- zinc blende indium phosphide, (110) slab, 18.7 Å film: WC EA 4.21 eV [measured: electron affinity 4.38 eV (single crystal, (110) face, photoelectric threshold minus gap)]
- Ag₂CoAlS₄ (#5): HSE06 highest spin magnetic moment among all atomic sites 2.400 μ_B
- NbVN₂ (#44): r2SCAN electronic DOS in a window of about ±0.2 eV centered on the Fermi energy 0.120 states/eV per atom
- Zr₂PbC MAX phase, Vac_Pb× center, 32-atom cell: HISS electronic DOS in a window of about ±0.4 eV centered on the Fermi energy 0.378 states/eV per atom
- Ag₃In (#194), (101̄0) slab, 10.2 Å film: SCAN+rVV10 (remark: doubtful) electronic DOS in a window of about ±0.2 eV centered on the Fermi energy 0.297 states/eV per atom
- In2GaP2As (Cm), (010) surface, 8.2 Å film: HSE03 computed smallest valence-to-conduction band gap at the same k-point 1.806 eV
- RbSb (#14): HSE06 computed largest eigenvalue gap in the neighborhood of the Fermi level 1.168 eV, computed energy of the lowest unoccupied state relative to the highest occupied state 1.168 eV [measured: RbSb (phase not stated): band gap 0.88 eV]
- HgZn2Se2Te (P3m1), Fe substituting for Zn (next to 4 Se), 1 in 8: HSE06 (remark: doubtful) computed largest eigenvalue gap in the neighborhood of the Fermi level 0.982 eV
- V₂S (#129), nanosheet, 2 layers: rVV10 computed energy band gap 0.00 eV
- HfNi₃Ge₂ (#194): HSE06 electronic DOS in a window of about ±0.4 eV centered on the Fermi energy 0.410 states/eV per atom
- keatite (silica), Ir_Si center (site 1 of 2), 1 in 12: r²SCAN+rVV10 (remark: doubtful) substitution energy 9.29 eV
- hcp Ru (P63/mmc), Fe substituting for Ru, 1 in 36: HSE12s highest spin magnetic moment among all atomic sites 3.749 μ_B
- BaNiGa₂ (#63): PBEsol cell volume per atom 21.2 Å³ per atom
- BaPd₂Al (#59), (100) slab, 8.6 Å film: LDA work function Φ 3.39 eV
- TiMo2 (P-3m1): r²SCAN+rVV10+SOC computed energy band gap 0.00 eV
- Au₆In₃Sb₂ (#14): PBEsol shortest interatomic contact 2.733 Å